Compound  Symmetry  System  Functional  Remark  EA [eV]
SnPbSSe  R-3m  (10-10) face, d_slab = 6.0 Å  rSCAN  -  4.13
Pt2HfSe3Te3  Cm  ultrathin sheet, 2-layer-thick film  HSE06+D3(BJ)  doubtful: this k-mesh is coarse for a metal  4.40
scandium sesquitelluride (Sc2Te3)  Fddd  (100) face, d_slab = 6.1 Å  DFT (PBEsol)  -  4.42
cesium hexafluorotitanate(IV) (Cs2TiF6)  Fm-3m  (110) face, d_slab = 12.7 Å  DFT (PBEsol)  -  3.33
Hf2MgO5  Cmcm  (001) face, d_slab = 15.5 Å  r²SCAN+rVV10  -  1.51
TaInBaO5  -  (110)-oriented film, approximately 11 Å thick, indexed in the unit cell of the ordered structure  DFT (PBEsol)  -  2.83
Tl4InI5  Immm  (010) surface, 10.3 Å film  hybrid DFT (HSE06)  -  2.70
strontium dioxide (SrO2)  Immm  (010) face, d_slab = 10.9 Å  HISS  -  1.35
diantimony tritelluride (Sb2Te3)  -  S replacing Te (3-fold site) in a sheet, 1 out of 36  DFT (PBEsol)  -  4.36
InNiO3  R3c  (11-20) surface, 7.8 Å film  DFT (r2SCAN)  -  6.15
IrRaNaH6  F-43m  (110) face, d_slab = 11.2 Å  DFT (r2SCAN)  -  1.09
GaTeSiAs  P3m1  ultrathin sheet, 3-layer-thick film  GAM  doubtful  4.63
InGa5TeSe5  -  sheet  DFT (PBEsol)  doubtful  3.92
SrBaTe2  R-3m  (10-10) face, d_slab = 8.3 Å  DFT (PBEsol)  -  3.23
MgCuAs  P63mc  (11-20) surface, 8.2 Å film  mTASK  -  2.75
AlInS2  C2  (100) face, d_slab = 15.0 Å  hybrid DFT (HSE06)  -  3.20
Tl3ClBr2  Immm  (010) face, d_slab = 13.0 Å  r²SCAN+rVV10  -  2.52
TeAsCl  P3m1  ultrathin sheet, 1-layer-thick film  LDA+SOC  doubtful  4.04
Sn2Ca6O  P-3m1  (10-10) face, d_slab = 11.9 Å  r²SCAN+D3(BJ)-ATM  -  3.31
KFrCl2  R-3m  (11-20) face, d_slab = 11.7 Å  hybrid DFT (HSE06)  -  1.24
InAl3P4  Cm  (010) surface, 5.9 Å film  r²SCAN+D4  -  4.30
BiCaBaBr  R-3m  (10-11) face, d_slab = 4.5 Å  DFT (r2SCAN)  -  2.48
caesium hydride (CsH)  P6_3/mmc  (10-10) face, d_slab = 14.9 Å  hybrid DFT (HSE06)  -  0.42
Ni2CaO5  Pmmn  (100) face, d_slab = 5.4 Å  hybrid DFT (HSE06)  -  3.54
ZrWMoS6  Cm  sheet, 1 layer  rMS-RPBEl  -  5.63
elemental phosphorus (P)  P-3m1  ultrathin sheet, 2-layer-thick film  DFT (LDA)  -  4.88
LiSbO3  R-3c  (11-20) surface, 10.4 Å film  MGGAC  -  5.92
SnCsF2Br  Cm  (010) face, d_slab = 10.7 Å  DFT (PBEsol)  -  2.49
GaNiF6  R-3  (10-10) face, d_slab = 7.1 Å  hybrid DFT (HSE06)  doubtful: this k-mesh is coarse for a metal  8.43
Pb3SnSe4  I4/mmm  (100) surface, 9.1 Å film  r²SCAN+rVV10  -  3.65
BiLuO4  P2_1/c  (001) face, d_slab = 7.6 Å  DFT (r2SCAN)  -  5.75
ZnHgS2  Pna2_1  (010) face, d_slab = 11.9 Å  EV93  -  3.79